Relaxed structures from a DFT study of Ga on As's site near the interface of Al2O3 on cation-terminated In0.5Ga0.5As(001)

They can include metastable forms and reference structures, such as a clean host or a free molecule. Learned potentials proposed many of the starting structures, and made any amorphous part.

A periodic cell (Al116As95Ga57H4In56O196, charge -1, net moment 1 μB), relaxed in HSE06:
524
Lattice="11.849 11.7451 0 -11.849 11.7451 0 0.4268 0.5867 31.418" pbc="T T T"
In -5.333 5.625 0.033
In -5.342 17.389 0.019
Ga -2.757 3.137 0.098
O -3.995 10.576 0.13
O 7.857 10.573 0.129
In 0.504 11.836 0.087
In -11.365 11.858 0.066
Ga -2.773 14.871 0.067
Ga 2.668 3.32 0.24
Ga 2.677 15.044 0.235
In -0.416 6.596 0.276
In -0.436 18.356 0.27
In -5.715 11.796 0.464
In 6.138 11.796 0.464
Ga -8.938 9.17 0.839
Ga 2.931 9.156 0.846
Ga -2.888 9.259 0.833
Ga 8.964 9.264 0.84
As 4.398 4.745 1.519
As 4.4 16.477 1.513
As -1.592 16.447 1.64
As -1.584 4.71 1.664
As -4.198 13.544 1.651
As 7.655 13.542 1.658
As -4.312 7.447 1.753
As 1.558 7.46 1.824
As -10.156 13.411 1.822
As 1.703 13.402 1.827
As -4.312 19.195 1.75
As 1.549 19.21 1.812
As -1.3 10.759 1.868
As 10.552 10.768 1.868
As -7.421 10.62 2.009
As 4.437 10.617 2.013
In 0.056 3.21 3.118
In -5.913 15.006 3.07
In 0.051 14.952 3.094
In 5.938 15.003 3.074
Ga 3.115 6.077 3.199
Ga -2.819 12.097 3.216
Ga 9.032 12.097 3.225
Ga -2.949 17.806 3.244
Ga 3.114 17.823 3.177
Ga -2.949 6.068 3.258
In -5.843 8.953 3.274
In 6.012 8.951 3.281
In 0.089 9.106 3.303
In 0.089 20.855 3.3
Ga -8.835 12.087 3.399
Ga 3.019 12.08 3.404
As 1.698 4.62 4.63
As -4.203 10.522 4.611
As 7.647 10.522 4.618
As 1.7 16.36 4.599
As -1.526 1.83 4.709
As -4.317 4.612 4.69
As -1.533 7.569 4.675
As 4.353 7.587 4.732
As -7.373 13.542 4.711
As 4.478 13.539 4.709
As -1.522 13.574 4.695
As -4.315 16.358 4.685
As -1.535 19.313 4.662
As 4.35 19.326 4.719
As -10.159 10.53 4.785
As 1.692 10.528 4.786
In 0.11 6.114 6.113
Ga -2.88 9.067 6.135
Ga 8.972 9.062 6.133
In -5.798 11.979 6.112
In 0.05 12.045 6.148
In 6.049 11.979 6.116
Ga 3.046 14.958 6.146
In 0.118 17.852 6.079
In 0.051 0.298 6.155
Ga -2.914 3.214 6.193
Ga 3.051 3.209 6.166
In -5.862 6.124 6.16
In 5.994 6.122 6.162
Ga -8.81 9.062 6.224
Ga 3.038 9.069 6.235
Ga -2.909 14.956 6.178
As 1.678 1.736 7.621
As -1.509 4.68 7.611
As 4.403 4.669 7.638
As -4.259 7.611 7.605
As 1.659 7.582 7.64
As 7.598 7.61 7.606
As -7.407 10.542 7.613
As -1.525 10.541 7.602
As 10.32 10.537 7.605
As 4.439 10.556 7.623
As 7.595 13.449 7.635
As -4.244 13.451 7.624
As 1.678 13.492 7.605
As -1.487 16.42 7.585
As 4.394 16.409 7.627
As 1.659 19.307 7.621
Ga -2.845 17.887 9.045
In 0.07 3.197 9.096
Ga 3.041 6.128 9.104
Ga -2.874 6.151 9.074
In -5.847 9.065 9.102
In 0.048 9.063 9.085
In 6.004 9.068 9.098
Ga -8.795 11.999 9.072
Ga -2.876 11.993 9.097
Ga 3.044 12.023 9.071
Ga 8.966 11.988 9.104
In -5.84 14.932 9.084
In 0.075 14.943 9.089
In 5.989 14.932 9.085
Ga 3.032 17.858 9.098
In 0.051 20.788 9.06
As -4.254 4.678 10.519
As -10.187 10.506 10.494
As 1.649 10.563 10.506
As -7.436 13.465 10.54
As -4.193 16.412 10.496
As 4.412 19.308 10.549
As 1.654 4.684 10.553
As -1.513 7.58 10.573
As 4.421 7.581 10.555
As -4.245 10.527 10.558
As 7.603 10.516 10.572
As -1.496 13.454 10.561
As 4.402 13.473 10.561
As 10.332 13.458 10.56
As 1.66 16.413 10.569
As -1.508 19.319 10.564
Ga 2.985 9.06 11.94
Ga 3.033 3.204 11.975
In 6.097 6.133 11.99
Ga -2.9 9.04 12.025
Ga 8.955 9.018 12.032
In -5.804 12.039 12.017
In 6.03 12.027 12.027
In 11.938 11.956 12
Ga 3.023 14.936 12.024
Ga -2.855 14.956 12.001
Ga 8.966 14.978 11.997
In 6.029 17.872 12.046
Ga 3.005 20.775 11.958
In 0.088 6.128 12.09
In 0.085 11.986 12.063
In 0.09 17.874 12.077
As -7.463 10.507 13.346
As 1.615 1.772 13.41
As 4.475 4.659 13.374
As 4.381 10.495 13.36
As -1.536 4.645 13.519
As -4.232 7.579 13.535
As 1.648 7.692 13.495
As -1.539 10.489 13.483
As 10.323 10.476 13.466
As -4.223 13.544 13.483
As 1.658 13.504 13.515
As 7.615 13.536 13.474
As -1.479 16.364 13.537
As 4.42 16.38 13.481
As 1.67 19.373 13.539
As -4.208 19.308 13.567
Ga -8.805 12.023 14.724
Ga 3.07 6.136 14.796
Ga 3.05 11.937 14.831
In -5.872 9.133 14.868
In 5.956 9.107 14.89
Ga -2.861 12.027 14.899
Ga 8.957 11.987 14.87
Ga 3.06 17.847 14.934
In -0.027 3.123 15.046
In 5.968 14.914 15.008
In -5.879 14.97 14.964
In -0.028 20.748 15.034
Ga -2.814 6.141 15.064
In -0.112 8.952 15.068
In 0.078 14.925 15.1
Ga -2.824 17.79 15.053
Ga 1.911 4.434 16.02
As -10.256 10.715 16.217
As 4.46 7.539 16.347
As 1.585 10.579 16.276
As 7.433 10.729 16.287
As -4.412 10.751 16.304
As -7.302 13.195 16.294
As 4.53 13.178 16.349
As 4.505 19.302 16.369
As -1.456 13.294 16.516
As 10.311 13.276 16.479
As -4.206 16.282 16.523
As 7.652 16.279 16.496
As 1.776 16.41 16.481
As -1.432 19.171 16.642
As -1.452 7.406 16.708
Ga 2.905 20.801 17.391
Ga -3.099 9.067 17.47
Ga 8.794 9.103 17.45
Ga 2.907 8.991 17.57
Ga 3.091 14.611 17.642
In 6.423 6.489 17.745
Ga -8.749 14.586 17.655
In -5.424 6.416 17.781
In 0.407 0.537 18.003
In 0.466 12.156 18.045
Ga -2.966 14.551 17.992
Ga 8.867 14.568 17.993
In 1.758 5.705 18.206
O 1.544 7.807 18.249
O 1.55 19.739 18.156
In -5.739 12.116 18.272
In 6.139 12.114 18.302
In 0.524 17.923 18.272
O -4.495 8.141 18.387
O 7.438 8.162 18.393
O 1.636 13.828 18.6
O 1.653 2.103 18.661
O -3.998 13.235 18.93
O 7.865 13.248 18.948
H -2.187 3.688 19.009
O 3.299 9.941 19.014
O -7.486 15.075 18.982
O 4.342 15.085 18.956
H -2.217 15.447 19.023
O -9.003 10.017 19.079
O -3.144 10.141 19.13
O 8.873 10.152 19.065
O 3.384 17.773 19.526
O 3.426 6.01 19.571
O -7.474 12.455 19.6
O 4.435 12.47 19.638
Al 1.408 20.724 19.588
Al -4.649 9.279 19.741
O -6.123 10.248 19.672
O 0.743 16.356 19.748
Al 4.678 4.817 19.821
Al 0.889 8.316 19.756
Al 7.371 9.309 19.76
O 5.98 10.381 19.766
Al 4.589 16.588 19.794
O -5.746 17.609 19.766
O 6.078 17.58 19.791
O 0.868 4.656 19.861
O -0.584 9.22 19.858
O 11.68 11.798 19.939
O -0.267 21.107 19.869
O -0.184 11.664 19.956
Al 1.214 2.953 20.139
Al -1.721 10.64 20.123
Al 10.26 10.644 20.117
Al -7.792 10.798 20.138
Al 1.19 14.694 20.068
Al 4.223 10.79 20.162
O -0.016 18.708 20.459
Al -7.417 13.985 20.597
Al 4.427 14.01 20.587
O 0.034 7.079 20.748
Al -3.799 13.221 20.747
O -0.341 2.534 20.849
Al 8.054 13.245 20.761
O -0.334 14.211 20.822
O 2.279 8.344 20.891
O -5.528 13.958 20.913
O 6.326 13.991 20.928
Al 3.123 18.558 21.01
O 2.312 20.073 20.96
O 2.676 2.929 21.14
Al 3.18 6.882 21.056
O 9.615 12.247 21.122
O -2.239 12.259 21.092
O 2.63 14.682 21.095
O -4.665 8.225 21.212
O 7.29 8.2 21.183
Al 0.497 17.256 21.224
Al 0.526 5.542 21.317
Al 6.288 6.723 21.341
Al -0.783 20.09 21.333
Al -5.638 6.71 21.355
O -7.024 15.786 21.404
O 4.779 15.788 21.386
O -2.214 21.276 21.382
Al -0.951 8.434 21.5
O -2.336 9.68 21.539
O -3.233 14.842 21.502
O 8.616 14.869 21.517
Al -0.374 12.541 21.587
Al 11.456 12.6 21.617
O -8.642 10.642 21.793
O 3.291 10.637 21.804
O -4.46 11.927 21.919
Al -1.5 15.009 21.938
Al -5.062 15.428 21.922
Al 6.764 15.458 21.928
Al -1.513 3.314 21.96
O 2.221 5.702 22.03
O 4.649 6.964 21.975
O 7.403 11.985 21.965
O 2.147 17.405 21.995
O 4.575 18.676 22
O -0.873 4.954 22.243
O -7.485 12.93 22.182
O 4.354 12.989 22.198
O -0.848 16.646 22.206
O -4.842 17.186 22.341
Al 2.185 9.304 22.401
O -10.57 12.698 22.387
O 1.288 12.656 22.383
Al 3.105 15.829 22.438
O 6.96 17.209 22.373
Al 3.133 4.098 22.458
O -2.03 7.445 22.526
O 0.353 9.14 22.522
O -1.891 19.14 22.475
Al -3.289 20.302 22.49
O 0.38 20.796 22.537
Al 2.193 21.008 22.471
Al -3.444 8.608 22.557
Al -5.808 12.832 22.618
Al 6.033 12.88 22.625
Al -2.821 11.451 22.781
Al 9.025 11.523 22.815
Al -8.944 12.132 22.814
Al 2.929 12.122 22.809
O -0.946 11.471 23.03
O 10.911 11.454 23.019
O -0.804 2.361 23.277
O -0.792 14.108 23.283
O -5.267 14.438 23.364
O 6.58 14.475 23.383
Al -1.571 6.066 23.504
Al -1.505 17.762 23.468
O 1.63 3.783 23.598
O 2.902 8.115 23.567
O 1.651 15.487 23.617
O 2.914 19.855 23.638
O 4.203 4.776 23.712
O -3.328 9.993 23.742
O 8.607 9.971 23.652
O 4.186 16.51 23.703
Al 1.066 2.09 23.787
Al 3.825 6.576 23.81
Al 0.021 10.293 23.843
Al 1.064 13.804 23.778
Al 3.831 18.311 23.809
O -4.2 19.441 23.826
Al -0.005 21.978 23.812
O -4.278 7.715 23.891
O -2.952 12.892 23.936
O 8.894 12.922 23.98
Al -4.484 17.733 24.022
Al -4.573 6.007 24.069
O 1.846 10.354 24.053
O 1.827 22.089 24.068
O -2.833 16.923 24.24
O -2.888 5.209 24.263
O -0.083 6.396 24.428
O -5.627 12.208 24.385
O 6.214 12.236 24.394
O 2.831 13.03 24.359
O -9.018 13.066 24.351
O -0.055 18.096 24.442
Al -4.445 13.506 24.586
Al 7.385 13.537 24.611
Al 1.2 5.141 24.719
O 5.29 6.832 24.742
Al 1.223 16.843 24.732
O 5.288 18.557 24.765
Al -1.503 13.43 24.901
Al 10.351 13.459 24.925
Al 2.438 8.979 25.045
Al -3.672 8.957 25.148
Al 8.217 8.956 25.085
Al 2.425 20.733 25.094
O 0.279 1.487 25.242
O 2.644 5.977 25.234
O -0.794 9.59 25.236
O 0.274 13.18 25.228
Al -6.757 16.448 25.246
O -4.998 16.564 25.237
O -0.788 21.314 25.237
Al 5.052 16.419 25.255
O 6.815 16.545 25.27
O 2.661 17.684 25.262
O -5.487 9.564 25.45
O 6.396 9.569 25.388
O -2.351 7.593 25.566
O -2.341 19.328 25.553
Al -3.294 4.165 25.73
Al -0.423 7.805 25.703
Al -3.27 15.893 25.719
Al -0.418 19.517 25.696
O -1.584 3.391 25.799
O -1.576 15.107 25.808
Al -6.437 8.166 25.922
Al 5.431 8.184 25.881
Al 6.12 11.249 25.863
Al -5.739 11.254 25.876
Al 3.723 13.22 25.881
Al -8.124 13.252 25.879
O -3.976 14.272 26.039
O -7.195 14.818 25.968
O 4.639 14.792 25.974
O 7.871 14.283 26.075
O 1.28 8.337 26.179
O 3.756 8.777 26.175
O 1.271 20.061 26.208
O 3.744 20.521 26.219
O 1.057 4.341 26.3
O -2.076 12.262 26.295
O 9.794 12.269 26.301
O 1.065 16.053 26.32
O 4.617 11.829 26.549
O -7.237 11.861 26.549
O -3.228 9.715 26.724
O 8.63 9.723 26.678
Al -1.54 10.526 26.702
Al 10.325 10.522 26.692
Al 0.772 1.072 26.844
Al 0.773 12.803 26.836
O 4.548 5.398 26.896
O 4.551 17.114 26.924
Al 2.643 5.137 27.001
Al 2.643 16.859 27.029
Al -0.395 3.689 27.094
O -0.68 6.598 27.051
Al -2.444 6.675 27.065
O -5.247 7.476 27.096
O 6.597 7.502 27.078
O 0.27 11.191 27.068
O 2.425 13.239 27.124
O -9.424 13.266 27.119
Al -0.396 15.414 27.104
O -0.685 18.319 27.05
Al -2.447 18.413 27.051
O 0.287 22.942 27.058
O -4.872 12.075 27.231
O 6.986 12.071 27.218
O -3.105 5.07 27.268
O -3.114 16.814 27.253
Al 8.495 13.047 27.384
Al -3.363 13.061 27.385
Al 2.634 8.125 27.561
Al 2.622 19.852 27.592
Al 4.874 15.42 27.74
Al -6.985 15.45 27.731
O -0.264 2.094 27.875
O -0.265 13.814 27.88
O 1.951 6.487 27.962
Al 7.662 8.864 28.016
O 1.943 18.21 27.988
Al 5.613 6.37 28.117
Al -4.186 8.846 28.058
Al 5.623 18.082 28.134
O 3.116 3.847 28.196
O -0.99 9.456 28.205
O 3.123 15.563 28.217
O -0.996 21.223 28.209
Al 0.297 6.231 28.44
O 4.195 7.603 28.379
O 6.093 9.735 28.437
Al 5.443 12.129 28.355
Al -6.408 12.173 28.361
Al 0.283 17.959 28.446
O 4.192 19.321 28.394
O -2.957 7.475 28.485
O -5.742 9.698 28.48
O -6.921 13.889 28.482
O 4.934 13.853 28.476
O -3.129 14.449 28.525
O 8.816 14.439 28.538
O -5.587 16.407 28.47
O 6.286 16.367 28.478
O -2.961 19.233 28.455
Al 0.405 10.408 28.605
Al 0.396 22.182 28.612
O -0.065 4.521 28.683
O 2.001 9.541 28.665
Al -3.854 16.003 28.717
Al 8.028 15.983 28.729
O -0.074 16.247 28.694
O 1.991 21.294 28.675
O 9.255 12.087 28.85
Al -8.75 13.735 28.755
Al 3.104 13.708 28.759
O -2.583 12.098 28.856
O -8.107 11.933 29.139
O 3.74 11.913 29.144
Al 10.598 13.168 29.232
Al -1.193 13.102 29.251
Al -6.636 8.562 29.434
Al 5.222 8.59 29.413
Al -1.834 20.238 29.446
Al -1.821 8.487 29.461
O -3.357 9.532 29.516
O 8.468 9.528 29.495
O 6.188 7.133 29.747
O -0.365 7.206 29.68
Al -8.791 10.498 29.745
O -0.041 11.743 29.732
O -0.387 18.946 29.673
O -0.065 23.535 29.715
O -5.668 7.102 29.764
Al 3.055 10.483 29.753
Al -3.766 11.181 29.782
Al 8.082 11.176 29.783
O 6.531 12.048 29.839
O -5.319 12.056 29.838
O 1.738 2.153 29.912
O 1.733 13.867 29.914
Al 0.653 3.552 30.02
Al 0.654 15.273 30.023
O -3.529 4.755 30.449
O -3.543 16.515 30.438
O -0.946 2.698 30.562
O -7.659 9.389 30.573
O 4.205 9.388 30.573
O -0.951 14.414 30.552
H -7.713 15.01 30.682
H 4.144 14.973 30.686
O 1.498 4.66 31.073
O 1.505 16.376 31.074
O -1.391 8.784 31.191
O -9.689 10.794 31.225
O 2.165 10.768 31.238
O -1.402 20.543 31.175
